DFT results

compound, symmetry, case, method, result, expt.
CaGeN, P4/nmm, +1% strain applied along the [001] axis, HSE, "density of states within about 0.2 eV of the Fermi level 0.146 states/eV per atom; energy relative to the unstrained cell 1.273 meV/atom; uniaxial stress, positive in tension 2.558 GPa", -
Pb3PO4F3, P1, -, GGA-PBEsol, density 6.299 g/cm³; mean distance to the nearest neighbour 1.944 Å; lattice constant a 4.570 Å; lattice constant b 7.160 Å; lattice constant c 7.366 Å; mean distance from the Pb site to its 3 nearest neighbours 2.365 Å, -
γ-SrRh2As2, -, +1.2% strain applied along the [001] axis, MS2, "density of states within about 0.2 eV of the Fermi level 0.429 states/eV per atom; energy relative to the unstrained cell 0.695 meV/atom; uniaxial stress, positive in tension 0.833 GPa", -
HfZr4Se10, P-3m1, +2% strain applied along the [11-20] axis, r2SCAN+rVV10, mean transverse strain -0.401 %, -
LaTaN2O, Pmc2_1, -, HISS+SOC, calculated band gap 2.45 eV, "LaTaN2O (phase not stated): optical gap = 2.0 eV (powder, diffuse reflectance onset)"
Cd3Zn4Se7, R3m, (0001)-plane biaxial strain: -2%, GGA-PBEsol, volume 24.1 Å³/atom, -
Sr2Pd2Mn2Si3Ge, C2, -, GGA-PBEsol, bulk modulus 83 GPa, -
CsRbHCl, R3m, +1.6% biaxial strain in the (0001) plane, evGW0@r2SCAN, calculated smallest direct gap 6.431 eV, -